DFT results

When tricarbonyl(trimethylenemethane)ruthenium adsorbed on a full inhibitor layer of benzaldehyde (bound by benzaldehyde → C7H5O* + ½ H2; 2.5 per nm²) on Ru (0001), bare (supercell area 1.57 nm², p_gas = 10 Pa) is calculated with transition-state theory on optB88-vdW//r2SCAN+rVV10 (remark: not checked against measurements; with estimated vibrations), the log₁₀ of the equilibrium fractional surface coverage of the undissociated molecule at 250 °C, reactions excluded is -6.2.
We ran r2SCAN+rVV10 on a free-standing ZrO₂ slab (parent phase: polar orthorhombic Pca21, orientation: (010), cation layers: 6) (top and bottom surfaces each with 3 adsorbed H₂O per 27 Å² cell, polar direction c) (remark: not checked against measurements) and found that its (d_1,2 − d_bulk)/d_bulk for cation planes numbered from the surface (mean over both sides of the slab) is -1.8 %, its (d_2,3 − d_bulk)/d_bulk for cation planes numbered from the surface (mean over both sides of the slab) is 0.1 % and its (d_3,4 − d_bulk)/d_bulk for cation planes numbered from the surface (mean over both sides of the slab) is -0.5 %.
When P segregated to the Σ3(110) twist grain boundary of bcc Mo (one impurity atom per 0.84 nm²) is calculated with r2SCAN (remark: only its sign was checked against measurements), the Rice-Wang embrittlement energy per solute atom, signed negative for embrittlers and positive for cohesion enhancers, solute not redistributed after cleavage is -1.59 eV and the ΔW_sep per unit area, no solute redistribution after cleavage is -0.30 J m-2.
When an antimony-on-nitrogen substitution in hexagonal GaN (charge +2, spin 1, about C1 symmetry, nucleus: Ga with 3 N at 1.89 to 1.92 Å and 1 Sb at 2.47 Å, 2.47 Å from the atom with the most spin) is calculated with HSE06 (remark: the ground state is unsure; the isotropic part lacks core polarization), the smallest-magnitude principal value of the ⁶⁹Ga hyperfine tensor is -19.1 MHz, the ⁶⁹Ga principal hyperfine coupling constant (second largest in magnitude) is -56.2 MHz and the gallium-69 hyperfine parameter along the principal axis of strongest coupling is -56.4 MHz.
When gaseous pyridine is calculated with binary-encounter-Bethe (BEB) theory on Hartree-Fock orbitals with an ωB97M-V threshold (remark: not checked against measurements), the Maxwellian electron-impact ionization rate coefficient at Te = 2 eV is 2.9e-16 m³/s, the Maxwellian electron-impact ionization rate coefficient at Te = 3 eV is 2.3e-15 m³/s, the Maxwellian electron-impact ionization rate coefficient at Te = 5 eV is 1.5e-14 m³/s and the Maxwellian electron-impact ionization rate coefficient at Te = 10 eV is 7.7e-14 m³/s.
When the gas-phase ion-pair formation e⁻ + CoCl2(NCMe) → CoCl(NCMe)⁺ + Cl⁻ + e⁻ (NCMe: acetonitrile) is calculated with PBE0-D3(BJ)//ωB97X-D3(BJ) (remark: not checked against measurements), the thermodynamic threshold (T = 0 K) is 7.02 eV.
We ran r2SCAN on an O atom (bonded to 1 Ga and 2 Zn; to 1 In, 1 Ga and 2 Zn without the defect; 3.81 Å from the defect) at interstitial H (charge -1; as a hydroxyl; nearest metals Ga at 2.3 Å, In at 2.8 Å, In at 2.9 Å, In at 3.2 Å and In at 3.3 Å) in InGaZnO₄ in the amorphous state (remark: such values missed their lab check; a learned potential made the glass; it may ionize in a larger cell; metals trap two of the electrons, and in HSE06 such forms are almost never as stable as charge +1; the sign means little, as η is near 1) and found that its oxygen-17 quadrupolar coupling C_Q is -3.00 MHz and its quadrupolar asymmetry is 0.99.
We ran HSE06 ΔSCF on r2SCAN geometries on a gallium-on-indium substitution complexed with fluorine at an interstitial site in cubic In₂O₃ (charge -1, on the In site with 6 O at 2.18 Å, atom: F with 4 In at 2.19 to 2.56 Å and 6 O at 2.44 to 2.62 Å, part of the defect) (remark: such values missed their lab check, which had only other elements) and found that its ΔEB(F 1s) relative to F_O (q = +1) is -2.10 eV.
We ran r2SCAN+rVV10 on H/a-Al₂O₃ (bare surface) (θ = 0.90 nm⁻²) (remark: a self-trapped state could be lower; the gap nearly closes, so it's sensitive to the cell and method; one small patch, and a learned potential made the glass) and found that its closest bonding distance of adsorbate H to surface O is 0.96 Å.
When the reaction O-[C3H9Si]* + HfCl4 → O-HfCl3* + [C3H9Si]Cl at a full inhibitor layer of (dimethylamino)trimethylsilane (bound by SiMe3(NMe2) + H* → SiC3H9* + C2H7N; 2.8 per nm²) on amorphous SiO₂ surface with an OH density of 4.1 nm⁻² (supercell area of 1.45 nm²) is calculated with r2SCAN+rVV10 (remark: not checked against measurements; one patch of a glass that a learned potential made; the slab has a lower form), the transition-state level, with the zero of energy at the separated reactants is 0.84 eV, the reaction barrier from the adsorbed state is 1.36 eV, the final-state energy with products adsorbed, relative to reactants at infinite separation is -0.89 eV and the ΔE, separated reactants → separated products is -0.24 eV.
We ran a collision-limit estimate on ωB97M(2)//PBE0-D3(BJ) with Lindemann falloff on the gas-phase reaction Ir(MeCp)(cod) → Ir(cod) + MeCp (cod: 1,5-cyclooctadiene) (remark: not checked against measurements; far from the other functionals) and found that its log10 of the upper limit to the rate constant in s⁻¹ at 300 °C in 100 Pa of N₂ is -25.5.
We ran transition-state theory on r2SCAN+rVV10 (no better than guessing on published processes) on the initial uptake of HfCl4 after the inhibitor acetic acid (100 Pa; a layer with a one-molecule gap in each cell wherever it stays) on TiN(111), with a full layer of O in the places of the next N, and H on one O in three versus amorphous SiO2 with 4.1 OH per nm² (precursor at 10 Pa) (remark: this method missed its lab check on sticking probabilities; first steps on ideal surfaces, not a film's selectivity; one patch of a glass that a learned potential made; the slab has a lower form; this approach missed its lab check on selectivity; uptake on SiO2 may be too low; uptake on oxidised TiN is rough) and found that its log₁₀ of the uptake-rate ratio of oxidized TiN to SiO₂ at 150 °C is 0.0 and its log₁₀ of the uptake-rate ratio of oxidized TiN to SiO₂ at 250 °C is 0.2.
We ran LDA on P21/c-phase HfO₂ with 6.25% of cation sites Al, 3.12% of cation sites Ti and 1.56% of O sites vacant to compensate charge (zero stress, one Hf₂₉Al₂TiO₆₃ special quasirandom structure (SQS)) (remark: not checked against measurements) and found that its minimum pseudocubic lattice parameter is 5.038 Å, its median of the three pseudocubic lattice parameters is 5.096 Å and its maximum pseudocubic lattice parameter is 5.217 Å.
We ran transition-state theory on HSE06-D3(BJ)//r2SCAN+rVV10 on the reaction Si2H6(g) → SiH3* + SiH3* (dissociative adsorption) at the two atoms of one dimer (bare Si and bare Si) on otherwise Cl-passivated Si(001)-2×1 surface (surface supercell of 2.36 nm²) (remark: r2SCAN+rVV10 missed its lab check on barriers) and found that its log₁₀ of the first-order rate constant for reaction from the adsorbed state, in s⁻¹, at 800 °C is 10.1 and its log₁₀ of the first-order rate constant for reaction from the adsorbed state, in s⁻¹, at 1000 °C is 10.4.
We ran scalar-relativistic r2SCAN on a homonuclear pair of neutral fluorine atoms in isolation (spin-polarized (unrestricted), lowest state found) and found that its ⟨S^2⟩ at 0.7 Å separation is 0.00, its ⟨S^2⟩ at 0.8 Å separation is 0.00, its ⟨S^2⟩ at 0.9 Å separation is 0.00, its ⟨S^2⟩ at 1 Å separation is 0.00, its ⟨S^2⟩ at 1.1 Å separation is 0.00 and its ⟨S^2⟩ at 1.2 Å separation is 0.00.
When an ordered monolayer of the silanetriol C11H26O3Si (O-H* + R-Si(OH)3 → O-Si(OH)2R* + H2O, R = undecyl) on β-Si₃N₄(0001) surface with 6.0 OH/nm² and 6.0 NH/nm² is calculated with rev-vdW-DF2 (remark: this kind of calculation missed its lab check; the silanes aren't cross-linked), the most favorable packing density by energy per molecule (2 or 4) is 2.00 molecules/nm².
We ran harmonic transition-state theory on optB88-vdW//rev-vdW-DF2 on the reaction AlI* → Al* + I* on Al/Ni-terminated NiAl(110) precovered with 3.2 I per nm² (A = 0.94 nm²) (remark: the same calculation in rev-vdW-DF2 missed its lab check on clean surfaces' barriers; the barrier may be too high, as the path starts above the reactants' lowest state; an earlier saddle may be higher) and found that its 200 °C forward rate constant, log10(k/s⁻¹) is -0.5, its 300 °C forward rate constant, log10(k/s⁻¹) is 1.9, its 400 °C forward rate constant, log10(k/s⁻¹) is 3.6 and its log10 kb (s⁻¹ per site, unit coverages) at 300 °C is 7.0.
When the wet-etch step in which HF in water breaks the Ge-Si bond of the SiGe cluster model GeH₂(OH)-SiH₃ (explicit solvation by 3 further H2O, 1 mol dm⁻³ etchant, associative mechanism as an alternative to the lowest route found) is calculated with r2SCAN-D4/SMD//B3LYP-D4 (remark: this method missed its lab check; ωB97M-V's barriers for Ge and SiGe are far above those from measured etch rates), the maximum Gibbs energy rise from the reactants or any minimum to a later transition state at 25 °C is 146.4 kJ/mol.
We ran r2SCAN on a freestanding nanowire (growth direction [0001], diameter 1.56 nm) of MoP in P6̄m2 (longitudinal transport at 300 K, one 42-atom Mo₂₁P₂₁ unit per period) (remark: not checked against measurements; magnetic here, unlike the bulk, perhaps spuriously; functionals differ widely on its moments; its moments gain little, and may vanish with more k-points; the k-mesh may miscount a channel) and found that its Sharvin conductance at a Fermi-level offset of -0.2 eV is 14.2 G₀, its Sharvin conductance at a Fermi-level offset of -0.1 eV is 12.6 G₀, its Sharvin conductance at a Fermi-level offset of +0.1 eV is 10.7 G₀ and its Sharvin conductance at a Fermi-level offset of +0.2 eV is 11.2 G₀.
We ran ωB97M(2)//PBE0-D3(BJ) on the gas-phase reaction AlClF2 → AlClF + F (remark: not checked against measurements) and found that its enthalpy change for the reaction at 298 K is 634.4 kJ/mol.
We ran r2SCAN+rVV10 on the reaction Zn (adatom) + Ga (top layer) → Zn (top layer) + Ga (adatom) (an adatom's exchange into the top layer) on GaN(101̄0) clean surface (surface supercell of 1.32 nm²) and found that its lower bound on ν_imag at the transition state is 91 1/cm.
We ran RPBE-D3//r2SCAN+rVV10 on EtSH adsorbed on hydroxylated hexagonal La2O3(0001), with 10.0 OH per nm² (associative (non-dissociative) adsorption at 0.83 nm⁻²) (remark: not checked against measurements; one of several forms of this termination; the surface is metastable, as it has a lower form; at best metastable, as a reacted form is lower in r2SCAN+rVV10) and found that its adsorption energy, negative when adsorption is favourable is -0.54 eV.
When interstitial N in Ni in Fm-3m (ferromagnetic, most stable site, N next to 6 Ni) is calculated with RPBE, the smallest ħω of the three localized N modes in a rigid host lattice is 67 meV, the intermediate ħω of the three localized N modes in a rigid host lattice is 67 meV and the highest N vibrational frequency ħω in the rigid-lattice approximation is 67 meV.
We ran PBE0-D3(BJ)//ωB97X-D3(BJ) on ion-pair production in the gas phase (e + LaOBr → LaO⁺ + Br⁻ + e) (remark: not checked against measurements) and found that its thermodynamic threshold (T = 0 K) is 6.32 eV.
When the La + Ir system (two neutral atoms in free space) (collision treated classically, repulsive wall only, lowest state found, as a function of relative translational energy) is calculated with scalar-relativistic PBE0 (remark: not checked against measurements), the σm at 100 eV is 5.35 Å², the σm at 300 eV is 3.71 Å², the σm at 1000 eV is 2.23 Å² and the σm at 3000 eV is 1.27 Å².
When the reaction H2* + I* → HI* + H* on Si-terminated Mo3Si(110) is calculated with optB88-vdW//rev-vdW-DF2 (remark: not checked against measurements), the ΔEr (each adsorbed species calculated separately) is 1.22 eV.
When a germanium-site vacancy complexed with fluorine at an interstitial site in zinc-blende SiGe (ordered alloy, total magnetic moment 0 μB for q = +1 and 1 μB for q = 0) is calculated with HSE06 (remark: the same atoms are lower as another defect; one charge is never the lowest (negative U)), the generalized coordinate change ΔQ, charge states +1/0 is 2.52 amu^½ Å and the maximum displacement of any atom between the q = +1 and q = 0 geometries is 0.27 Å.
When dissociation of adsorbed Rh(CH₃NC(CH₃)NCH₂)(CO)₂ into adsorbed Rh(CO)₂ and adsorbed CH₃NC(CH₃)NCH₂ on Rh(111) is calculated with r2SCAN+rVV10//rev-vdW-DF2 (remark: the same calculation in rev-vdW-DF2 missed its lab check; a bond is so stretched that an adsorbate may be little more than its pieces; a ligand is bound by another atom than usual; the slab's lower magnetic state isn't used), the ETS − EIS, with the adsorbed reactant as initial state is 0.52 eV.
We ran r2SCAN+rVV10 on the short-circuited Ru(0001)/Pca2_1-Hf₀.₅Zr₀.₅O₂(111)/Ru(0001) heterostructure (6 cation planes thick, ordered alloy, hcp Ru strained to fit the film, abrupt single-domain model, polarization counted from cubic fluorite, polarized from bottom to top, with one O vacancy just above cation plane 5 from the bottom (by its place in the cubic fluorite), on a site that is fourfold in the bulk, one per 45 Å², neutral cell, planes counted from the interface that the polarization points away from) (remark: not checked against measurements) and found that its Fermi-level-referenced band shift from the defect at cation plane 1 is -0.09 eV, its Fermi-level-referenced band shift from the defect at cation plane 2 is -0.26 eV, its Fermi-level-referenced band shift from the defect at cation plane 3 is -0.46 eV, its Fermi-level-referenced band shift from the defect at cation plane 4 is -0.70 eV, its Fermi-level-referenced band shift from the defect at cation plane 5 is -0.50 eV and its Fermi-level-referenced band shift from the defect at cation plane 6 is -0.13 eV.
We ran PBEsol ΔSCF on r2SCAN geometries on a nitrogen-on-oxygen substitution complexed with a nitrogen-on-oxygen substitution in beta-Ga₂O₃ (charge +2, on the O site with 3 Ga at 1.84 to 1.94 Å, atom: N with 1 N at 1.25 Å and 2 Ga at 1.99 to 2.18 Å, part of the defect) (remark: such values missed their lab check; less sure, as charge may have moved towards the hole) and found that its ΔEB(N 1s) relative to N_O (q = -1) is 4.46 eV.
When Fd-3m Si_(1−x)Ga_x with x = 1.85% (9.2×10²⁰ substitutional Ga atoms per cm³) (periodically doped with neutral impurities, r2SCAN cell parameters from before doping, excluding SOC) is calculated with r2SCAN (remark: not checked against measurements), the v_doped/v_undoped (band velocity at the Fermi surface, supercell folding corrected) is 0.99, the spectral weight of the band crossing EF after unfolding is 87 %, the projection of the band onto Ga atoms at the Fermi surface is 8.2 % and the projection of the pristine host band onto the atom the dopant replaces, at the Fermi surface is 1.9 %.
We ran optB88-vdW//rev-vdW-DF2 on Al–Me-amd bond scission in Al(Me-amd)(CH₃)* to Al(CH₃)* + Me-amd* on the Al/Co-terminated CoAl(110) slab (Me-amd: N,N'-dimethylacetamidinate) (remark: the same calculation in rev-vdW-DF2 missed its lab check) and found that its ETS − EIS, with the adsorbed reactant as initial state is 0.21 eV.